CH3NCH2* on W(110) / r2SCAN+rVV10//rev-vdW-DF2 (remark: the same calculation in rev-vdW-DF2 missed its lab check on binding energies) / free energy of adsorption with harmonic vibrational contributions at 200 °C and 10 Pa -1.87 eV / free energy of adsorption with harmonic vibrational contributions at 300 °C and 10 Pa -1.59 eV / free energy of adsorption with harmonic vibrational contributions at 400 °C and 10 Pa -1.32 eV
NbCl4 surface species on a NbSi2(10-12) slab with silicon termination / RPBE//rev-vdW-DF2 (remark: the same calculation in rev-vdW-DF2 missed its lab check on binding energies) / free energy of adsorption with harmonic vibrational contributions at 200 °C and 10 Pa 0.24 eV / free energy of adsorption with harmonic vibrational contributions at 300 °C and 10 Pa 0.53 eV / free energy of adsorption with harmonic vibrational contributions at 400 °C and 10 Pa 0.82 eV
CH4 adsorbed on Ru(10-15) / optB88-vdW//rev-vdW-DF2 (remark: the same calculation in rev-vdW-DF2 missed its lab check on binding energies) / free energy of adsorption with harmonic vibrational contributions at 200 °C and 10 Pa 0.61 eV / free energy of adsorption with harmonic vibrational contributions at 300 °C and 10 Pa 0.79 eV / free energy of adsorption with harmonic vibrational contributions at 400 °C and 10 Pa 0.97 eV
SiF2 on the silicon-terminated (021) surface of C49-phase TiSi2 (lattice parameters a < c < b) / rev-vdW-DF2 (remark: this method missed its lab check on binding energies) / free energy of adsorption with harmonic vibrational contributions at 200 °C and 10 Pa -0.61 eV / free energy of adsorption with harmonic vibrational contributions at 300 °C and 10 Pa -0.36 eV / free energy of adsorption with harmonic vibrational contributions at 400 °C and 10 Pa -0.11 eV
CO2 surface species on a RuAl(100) slab with aluminum termination / r2SCAN+rVV10//rev-vdW-DF2 (remark: the same calculation in rev-vdW-DF2 missed its lab check on binding energies) / free energy of adsorption with harmonic vibrational contributions at 200 °C and 10 Pa -0.57 eV / free energy of adsorption with harmonic vibrational contributions at 300 °C and 10 Pa -0.31 eV / free energy of adsorption with harmonic vibrational contributions at 400 °C and 10 Pa -0.06 eV
Al(CH3)F2 surface species on an Al3Ta(110) slab with aluminum termination / optB88-vdW//rev-vdW-DF2 (remark: the same calculation in rev-vdW-DF2 missed its lab check on binding energies) / free energy of adsorption with harmonic vibrational contributions at 200 °C and 10 Pa -0.79 eV / free energy of adsorption with harmonic vibrational contributions at 300 °C and 10 Pa -0.52 eV / free energy of adsorption with harmonic vibrational contributions at 400 °C and 10 Pa -0.26 eV
CO2* on Mo(111) / RPBE//rev-vdW-DF2 (remark: the same calculation in rev-vdW-DF2 missed its lab check on binding energies) / free energy of adsorption with harmonic vibrational contributions at 200 °C and 10 Pa -0.14 eV / free energy of adsorption with harmonic vibrational contributions at 300 °C and 10 Pa 0.11 eV / free energy of adsorption with harmonic vibrational contributions at 400 °C and 10 Pa 0.35 eV
Hacac adsorbed on Co/Si-terminated CoSi(100), Hacac: acetylacetone (enol) / optB88-vdW//rev-vdW-DF2 (remark: the same calculation in rev-vdW-DF2 missed its lab check on binding energies) / free energy of adsorption with harmonic vibrational contributions at 200 °C and 10 Pa -0.17 eV / free energy of adsorption with harmonic vibrational contributions at 300 °C and 10 Pa 0.14 eV / free energy of adsorption with harmonic vibrational contributions at 400 °C and 10 Pa 0.44 eV
adsorbed SiHF3 on the Si-terminated (011) surface of MnP-type RhSi (axis convention b < a < c) / rev-vdW-DF2 (remark: this method missed its lab check on binding energies) / free energy of adsorption with harmonic vibrational contributions at 200 °C and 10 Pa 0.85 eV / free energy of adsorption with harmonic vibrational contributions at 300 °C and 10 Pa 1.06 eV / free energy of adsorption with harmonic vibrational contributions at 400 °C and 10 Pa 1.27 eV
C2H2 on Si-terminated h-MoSi2(10-11) / optB88-vdW//rev-vdW-DF2 (remark: the same calculation in rev-vdW-DF2 missed its lab check on binding energies) / free energy of adsorption with harmonic vibrational contributions at 200 °C and 10 Pa -1.35 eV / free energy of adsorption with harmonic vibrational contributions at 300 °C and 10 Pa -1.09 eV / free energy of adsorption with harmonic vibrational contributions at 400 °C and 10 Pa -0.82 eV
ZnCl2* on Ir(111) / optB88-vdW//rev-vdW-DF2 (remark: the same calculation in rev-vdW-DF2 missed its lab check on binding energies) / free energy of adsorption with harmonic vibrational contributions at 200 °C and 10 Pa -0.58 eV / free energy of adsorption with harmonic vibrational contributions at 300 °C and 10 Pa -0.34 eV / free energy of adsorption with harmonic vibrational contributions at 400 °C and 10 Pa -0.11 eV
AlCl3* on Al-terminated θ-CuAl2(001) / RPBE//rev-vdW-DF2 (remark: the same calculation in rev-vdW-DF2 missed its lab check on binding energies) / free energy of adsorption with harmonic vibrational contributions at 200 °C and 10 Pa 0.11 eV / free energy of adsorption with harmonic vibrational contributions at 300 °C and 10 Pa 0.36 eV / free energy of adsorption with harmonic vibrational contributions at 400 °C and 10 Pa 0.60 eV
SiCl3OC(CH3)(CHC(CH3)(O)) adsorbed on the Si termination of PtSi(011) (unit cell with b < a < c) / RPBE//rev-vdW-DF2 (remark: the same calculation in rev-vdW-DF2 missed its lab check on binding energies; a lower, chelated state may have been missed) / free energy of adsorption with harmonic vibrational contributions at 200 °C and 10 Pa 0.40 eV / free energy of adsorption with harmonic vibrational contributions at 300 °C and 10 Pa 0.71 eV / free energy of adsorption with harmonic vibrational contributions at 400 °C and 10 Pa 1.01 eV
AlH3(N(CH3)3) adsorbed on Rh(111) / RPBE//rev-vdW-DF2 (remark: the same calculation in rev-vdW-DF2 missed its lab check on binding energies) / free energy of adsorption with harmonic vibrational contributions at 200 °C and 10 Pa -1.54 eV / free energy of adsorption with harmonic vibrational contributions at 300 °C and 10 Pa -1.28 eV / free energy of adsorption with harmonic vibrational contributions at 400 °C and 10 Pa -1.02 eV
HfBr4 adsorbed on Si-terminated HfSi(210) (axes b < c < a) / rev-vdW-DF2 (remark: this method missed its lab check on binding energies) / free energy of adsorption with harmonic vibrational contributions at 200 °C and 10 Pa -1.39 eV / free energy of adsorption with harmonic vibrational contributions at 300 °C and 10 Pa -1.11 eV / free energy of adsorption with harmonic vibrational contributions at 400 °C and 10 Pa -0.83 eV
AlH2(dmap) adsorbed on Cu(111), dmap: 1-dimethylamino-2-propoxide / rev-vdW-DF2 (remark: this method missed its lab check on binding energies; some starts fell apart, so it may be short-lived) / free energy of adsorption with harmonic vibrational contributions at 200 °C and 10 Pa -0.29 eV / free energy of adsorption with harmonic vibrational contributions at 300 °C and 10 Pa -0.01 eV / free energy of adsorption with harmonic vibrational contributions at 400 °C and 10 Pa 0.26 eV
HN(CH3)2 surface species on a Mo5Si3(110) slab with silicon termination / optB88-vdW//rev-vdW-DF2 (remark: the same calculation in rev-vdW-DF2 missed its lab check on binding energies) / free energy of adsorption with harmonic vibrational contributions at 200 °C and 10 Pa 0.19 eV / free energy of adsorption with harmonic vibrational contributions at 300 °C and 10 Pa 0.45 eV / free energy of adsorption with harmonic vibrational contributions at 400 °C and 10 Pa 0.71 eV
CH3I adsorbed on Al-terminated Al3Ti(110) / optB88-vdW//rev-vdW-DF2 (remark: the same calculation in rev-vdW-DF2 missed its lab check on binding energies) / free energy of adsorption with harmonic vibrational contributions at 200 °C and 10 Pa 0.61 eV / free energy of adsorption with harmonic vibrational contributions at 300 °C and 10 Pa 0.82 eV / free energy of adsorption with harmonic vibrational contributions at 400 °C and 10 Pa 1.03 eV
CO2 on Ni-terminated delta-Ni2Si(100) (axes b < a < c) / r2SCAN+rVV10//rev-vdW-DF2 (remark: the same calculation in rev-vdW-DF2 missed its lab check on binding energies) / free energy of adsorption with harmonic vibrational contributions at 200 °C and 10 Pa 0.48 eV / free energy of adsorption with harmonic vibrational contributions at 300 °C and 10 Pa 0.71 eV / free energy of adsorption with harmonic vibrational contributions at 400 °C and 10 Pa 0.95 eV
CH3OH adsorbed on RhAl(110) exposing both Al and Rh atoms / optB88-vdW//rev-vdW-DF2 (remark: the same calculation in rev-vdW-DF2 missed its lab check on binding energies) / free energy of adsorption with harmonic vibrational contributions at 200 °C and 10 Pa 0.42 eV / free energy of adsorption with harmonic vibrational contributions at 300 °C and 10 Pa 0.65 eV / free energy of adsorption with harmonic vibrational contributions at 400 °C and 10 Pa 0.88 eV
SiBrI3(ads) on Si-terminated WSi2(112), tetragonal phase / optB88-vdW//rev-vdW-DF2 (remark: the same calculation in rev-vdW-DF2 missed its lab check on binding energies; an adsorbate has partly split; some starts fell apart, so it may be short-lived) / free energy of adsorption with harmonic vibrational contributions at 200 °C and 10 Pa -0.94 eV / free energy of adsorption with harmonic vibrational contributions at 300 °C and 10 Pa -0.69 eV / free energy of adsorption with harmonic vibrational contributions at 400 °C and 10 Pa -0.43 eV
CH3 adsorption on Ru/Si-terminated CsCl-type RuSi(110) / RPBE//rev-vdW-DF2 (remark: the same calculation in rev-vdW-DF2 missed its lab check on binding energies) / free energy of adsorption with harmonic vibrational contributions at 200 °C and 10 Pa -0.15 eV / free energy of adsorption with harmonic vibrational contributions at 300 °C and 10 Pa 0.07 eV / free energy of adsorption with harmonic vibrational contributions at 400 °C and 10 Pa 0.29 eV
Al(N(CH3)2)2(acac)(ads) on IrAl(110) (Al/Ir termination), acac: acetylacetonate / r2SCAN+rVV10//rev-vdW-DF2 (remark: the same calculation in rev-vdW-DF2 missed its lab check on binding energies) / free energy of adsorption with harmonic vibrational contributions at 200 °C and 10 Pa -1.27 eV / free energy of adsorption with harmonic vibrational contributions at 300 °C and 10 Pa -0.88 eV / free energy of adsorption with harmonic vibrational contributions at 400 °C and 10 Pa -0.49 eV
AlI3 adsorbed on Al/Co-terminated CoAl(110) / optB88-vdW//rev-vdW-DF2 (remark: the same calculation in rev-vdW-DF2 missed its lab check on binding energies; an adsorbate has partly split) / free energy of adsorption with harmonic vibrational contributions at 200 °C and 10 Pa -1.97 eV / free energy of adsorption with harmonic vibrational contributions at 300 °C and 10 Pa -1.70 eV / free energy of adsorption with harmonic vibrational contributions at 400 °C and 10 Pa -1.43 eV
CH3CH2CH3* on γ-TiAl(110) with Al termination / rev-vdW-DF2 (remark: this method missed its lab check on binding energies) / free energy of adsorption with harmonic vibrational contributions at 200 °C and 10 Pa 0.81 eV / free energy of adsorption with harmonic vibrational contributions at 300 °C and 10 Pa 1.02 eV / free energy of adsorption with harmonic vibrational contributions at 400 °C and 10 Pa 1.22 eV
iPr-dad adsorbed on Ni/Si-terminated NiSi(111), iPr-dad: 1,4-diisopropyl-1,4-diazabutadiene / optB88-vdW//rev-vdW-DF2 (remark: the same calculation in rev-vdW-DF2 missed its lab check on binding energies; the surface itself rearranges) / free energy of adsorption with harmonic vibrational contributions at 200 °C and 10 Pa -1.85 eV / free energy of adsorption with harmonic vibrational contributions at 300 °C and 10 Pa -1.51 eV / free energy of adsorption with harmonic vibrational contributions at 400 °C and 10 Pa -1.18 eV
PF3 surface species on a NiSi2(111) slab with silicon termination / r2SCAN+rVV10//rev-vdW-DF2 (remark: the same calculation in rev-vdW-DF2 missed its lab check on binding energies) / free energy of adsorption with harmonic vibrational contributions at 200 °C and 10 Pa 0.80 eV / free energy of adsorption with harmonic vibrational contributions at 300 °C and 10 Pa 1.03 eV / free energy of adsorption with harmonic vibrational contributions at 400 °C and 10 Pa 1.25 eV
(CH3)3CNH2 adsorbed on Si-terminated TaSi2(10-12) / rev-vdW-DF2 (remark: this method missed its lab check on binding energies) / free energy of adsorption with harmonic vibrational contributions at 200 °C and 10 Pa 0.18 eV / free energy of adsorption with harmonic vibrational contributions at 300 °C and 10 Pa 0.44 eV / free energy of adsorption with harmonic vibrational contributions at 400 °C and 10 Pa 0.70 eV
Al(C2H5)F2 adsorbed on NiAl(110) exposing both Al and Ni atoms / rev-vdW-DF2 (remark: this method missed its lab check on binding energies) / free energy of adsorption with harmonic vibrational contributions at 200 °C and 10 Pa -0.44 eV / free energy of adsorption with harmonic vibrational contributions at 300 °C and 10 Pa -0.16 eV / free energy of adsorption with harmonic vibrational contributions at 400 °C and 10 Pa 0.11 eV
CH2CO* on Pt(111) / RPBE//rev-vdW-DF2 (remark: the same calculation in rev-vdW-DF2 missed its lab check on binding energies) / free energy of adsorption with harmonic vibrational contributions at 200 °C and 10 Pa 0.23 eV / free energy of adsorption with harmonic vibrational contributions at 300 °C and 10 Pa 0.50 eV / free energy of adsorption with harmonic vibrational contributions at 400 °C and 10 Pa 0.76 eV